[r²SCAN+rVV10] NH2-terminated α-cristobalite SiO2(101) (4.9 NH2/nm²), band of the C-C stretch of CH3 bonded to C (mixed with the N-C stretch of CH2 bonded to C and N; the lower in wavenumber of 2 such; 2 modes per cell) at the reacting site after the step N-H* + Hf(NEtMe)4 → N-Hf(NEtMe)3* + HNEtMe, in-plane cell area of 1.6 nm² (remark: not checked against measurements; one of several forms of this termination; the product may have lower forms): infrared intensity (per cell, field normal to the surface) = 10 km/mol